DFT results

Mg4SbSn (No. 123), neutral carbon at an interstitial site, 48-atom host supercell, chemical potentials taken from the elemental phases
functional: r2SCAN
E_f: 0.72 eV

MgHf2Rh4Zn (R-3m), neutral Rh vacancy (next to 4 Hf, 1 Mg and 3 Zn), 32-atom cell, from the pure elements
functional: PBEsol
E_f: 2.46 eV